Calculated properties

According to PBEsol on r2SCAN geometries, Zn_W in a-WSi₂ (mean over sites) (remark: not checked against measurements; a learned potential made the glass) has a substitution energy (against bulk Zn and bulk W) of 1.45 eV.

At the rev-vdW-DF2 level, an ordered monolayer of the sulfonic acid C4H10O3S (R-SO3H → RSO3* + ½ H2, R = butyl) on bare (110) surface of NiAl (3.46 molecules per nm², 2 per cell) shows a number of gauche bonds in the tails of 0 per cell, a mean number of bonds to the surface of 2 per molecule and a mean bond length from the molecule's O to the surface's Al of 1.92 Å.

At the HSE06-D3(BJ)//r2SCAN+rVV10 with a ωB97M-V cluster correction level, the etch step (*O)2Si(CH3)2 + HF(g) + H2O(g) → (*O)2SiF(CH3) + CH4(g) + H2O(g) (HF replacing CH3, with H2O as the proton's relay) on amorphous SiO2 with 4.1 Si-CH3 per nm² (at the Si that starts bonded to O at 1.64, O at 1.65, C at 1.84 and C at 1.85 Å, whose 1.85 Å bond breaks, 1.45 nm² cell) (remark: r2SCAN+rVV10 missed its lab check on barriers; may include the release of crowding strain; one patch of a glass that a learned potential made; one site of one small amorphous model) shows an activation barrier (from the adsorbed state) of 2.32 eV.

At the r2SCAN on HSE06 geometries level, the C_{O}-Si_{Zr} complex in monoclinic zirconia (charge +3, spin 1/2, on the O site with 3 Zr at a mean 2.09 Å, about C1 symmetry, nucleus: O with 1 C at 1.33 Å and 2 Zr at 2.13 to 2.35 Å, 1.33 Å from the atom with the most spin) shows a quadrupole coupling eQVzz/h of ¹⁷O of -7.22 MHz and a net spin on the atom (in its Voronoi cell) of 0.118 electrons.

At the r2SCAN ΔSCF on r2SCAN+rVV10 geometries level, a surface Ti atom (bonded to 6 O; 1.4 Å below the adsorbate-free surface's top heavy atom) beside intact adsorbed HfI4 on hydroxylated (001) face of anatase-phase TiO₂ bearing 4.7 terminal OH groups per square nanometer (coverage 0.78 per nm²) (remark: its lab check passed, but had no case like this; the real surface's full reconstruction is left out; its calibration, in a metal, may not carry over; less sure, as electrons probably drifted into a level that the hole pulls down; less sure for a transition metal in a compound) shows a core-level Ti 2p3/2 binding energy (from the vacuum level of the adsorbate-free surface, calibrated to one measured line) of 462.94 eV.

According to r2SCAN meta-GGA, the Ge_{Ga}-Va_{Ga} complex in wurtzite gallium nitride [P6₃mc] (net spin 1 μB at charge -1 and 0 μB at charge -2) (remark: from an extrapolated curve; such barriers missed their lab check, and real ones can be far lower) has a classical capture barrier from the configuration-coordinate curves (hole capture at charge -2) of 1.29 eV.

At the collision-limit rate theory on PW6B95-D3(BJ)//ωB97X-D3(BJ) level, the gas-phase ligand exchange Zn(C2H5)2 + Al(N(CH3)2)3 → Zn(N(CH3)2)(C2H5) + Al(N(CH3)2)2(C2H5) (remark: not checked against measurements; no saddle was found, and the real rate may be far lower; the pair may be trapped as a complex) shows a log10 of an upper bound on the rate constant in cm³ molecule⁻¹ s⁻¹ (100 °C, high-pressure limit) of -15.3, a log10 of an upper bound on the rate constant in cm³ molecule⁻¹ s⁻¹ (200 °C, high-pressure limit) of -13.7, a log10 of an upper bound on the rate constant in cm³ molecule⁻¹ s⁻¹ (300 °C, high-pressure limit) of -12.8 and a log10 of an upper bound on the rate constant in cm³ molecule⁻¹ s⁻¹ (400 °C, high-pressure limit) of -12.1.

According to r2SCAN on HSE06 geometries, Cd on C's site in C [Fd-3m] (charge +1, spin 3/2, about Td symmetry, nucleus: C with 4 C at 1.49 to 1.56 Å, 1.49 Å from the atom with the most spin, mean of 12 alike) has a net spin on the atom (in its Voronoi cell) of 0.007 electrons.

At the ωB97X-D3(BJ) level, the reactant complex of the gas-phase ligand exchange ZrH2Cl2 + BH3 → ZrH3Cl + BH2Cl (singlet) shows an entropy at 298 K and 1 bar relative to the separated reactants of -145.9 J/(mol K), a Zr-B distance (additional bond between the two reactants) of 2.28 Å, a Zr-B Mayer bond order (additional bond between the two reactants) of 0.57, a Zr-H distance (additional bond between the two reactants) of 2.10 Å, a Zr-H Mayer bond order (additional bond between the two reactants) of 0.26 and a H-B distance (additional bond between the two reactants) of 1.26 Å.

At the r2SCAN+rVV10 level, the band of the Ge-H stretch of GeH bonded to three Si (one mode per cell) at the reacting site before the step H* + H* → H2(g) (at an adatom and the nearest rest atom (Si-H and Ge-H)) on otherwise clean Si(111)-2×2 with adatoms (1.5 nm² cell) shows a harmonic wavenumber of 2072 cm-1, an anharmonic wavenumber (Morse estimate) of 1993 cm-1 and a harmonic wavenumber with D in place of H of 1474 cm-1.

At the transition-state theory on PBEsol with r2SCAN+rVV10's prefactor level, a single Ni adatom on Al(110) (remark: the same calculation in r2SCAN+rVV10 missed its lab check on barriers; the adatom is metastable, as it's lower once it enters or rearranges the surface) shows a rate per path of hopping in the easiest direction (25 °C) of 63 s⁻¹, a rate per path of hopping in the easiest direction (100 °C) of 9500 s⁻¹, a rate per path of hopping in the easiest direction (250 °C) of 2.9e+06 s⁻¹ and a rate per path of hopping in the easiest direction (400 °C) of 6.8e+07 s⁻¹.

According to r2SCAN+rVV10, 4H-SiC(0001) (top Si atoms each bonded to one H) after replacing 9.2 H/nm² with I (0.98 nm² cell) (remark: a rebuilt layer, which a real surface needn't reach; on the hexagonally stacked one of this polytype's two terraces) has a mean Bader charge before the modification (lifted surface Si bonded to 4 I of the added atoms) of 2.87 e and a mean Bader charge after the modification (lifted surface Si bonded to 4 I of the added atoms) of 1.20 e.